Computed values

Calculations on rhombohedral Ag2Ni3P (space group R-3m) with PET-OMat-S (machine-learned potential) yield a minimum optical phonon frequency ω_min at the Γ point (imaginary modes negative) of 83.92 cm-1.